First-principles data

Formula  Space group  Case  Method  Remark  Result
single Ta adatom on the Mo(100) surface  -  -  r²SCAN+rVV10  this method missed its lab check on barriers; the slab's magnetism may be an artefact  Ed (hopping, easiest direction) 1.202 eV; activation barrier for atomic exchange between the adatom and the surface layer 1.520 eV
(0001) face of beta-Si3N4 carrying 6.0 NH2 sites and 6.0 NH sites per nm²  -  band of the symmetric N-H stretch of NH2 bonded to Hf and N (one mode per cell) at the reacting site after the step N-HfCl3* + N2H4 → N-HfCl2(NHNH2)* + HCl (earlier: HfCl4 binds at N-H and loses Cl as HCl), supercell cross-section 1.5 nm²  r²SCAN+rVV10  such values missed their lab check in r2SCAN+rVV10; the product may have lower forms  ω_harm 3404 cm^-1; anharmonic frequency (Morse estimate) 3233 cm^-1; harmonic frequency of the deuterated isotopologue (D replacing H) 2454 cm^-1
baddeleyite (ZrO2)  -  scandium on the zirconium site next to carbon on the oxygen site, charge +1, spin 1, on the O site with 3 Zr at a mean 2.09 Å, about C1 symmetry, nucleus: Zr with 6 O at 2.04 to 2.33 Å and 1 C at 2.46 Å, 2.46 Å from the atom with the most spin  PBEsol on HSE06 geometries  the sign means little, as η is near 1  ⁹¹Zr quadrupole coupling constant CQ -37.0 MHz
initially bare rutile GeO2(110), after adsorbing 0.9 HCl per nm²  -  1.07 nm² cell  rev-vdW-DF2//r²SCAN+rVV10  sensitive to the slab's thickness  vacuum level shift relative to the unmodified surface, referenced to the electrostatic potential deep in the slab -0.12 eV
the reaction Al(C2H5)F* → Al(C2H5)* + F* on Al/Ru-terminated RuAl(110)  -  -  rev-vdW-DF2  -  breaking Al-F bond distance at the TS 2.81 Å; transition-state imaginary-mode wavenumber with immobile slab atoms, sign dropped 55 cm^-1; Q_ads^TS (Bader, net) 0.24 e; ZPE correction to the forward barrier -0.01 eV
HF2⁻-mediated Si–N bond breaking in the Si(OH)3-NHSiH3 cluster model of silicon nitride in water  -  microsolvated by 4 extra waters, 1 mol/L etchant, associative route  ωB97M-V/C-PCM//B3LYP-D4  this method missed its lab check  G_rel of the product complex (25 °C, reference: infinitely separated reactants) -35.8 kJ/mol
aqueous-phase Si–O bond scission in the SiO2 cluster model Si(OSiH3)2F-OSiH3 by HO2⁻ without O–O cleavage in the anion  -  microsolvated by 3 extra waters, 1 mol/L etchant, associative route  ωB97M-V/C-PCM//B3LYP-D4  this method missed its lab check; another of the molecules may react from a side branch more easily  Gibbs free energy barrier at 25 °C (largest rise from the reactants or any preceding minimum) 65.2 kJ/mol; log₁₀(k_TST/s⁻¹) per bond (25 °C, [etchant] = 1 M) 1.4
hexagonal La2O3  #164  strontium on the lanthanum site next to nitrogen on the oxygen site, charge +3, spin 1/2, on the O site with 4 La at a mean 2.39 Å, about C1 symmetry, nucleus: O with 6 La at 2.60 to 2.80 Å, 3.23 Å from the atom with the most spin  r²SCAN on HSE06 geometries  -  Voronoi spin population of the atom 0.011 electrons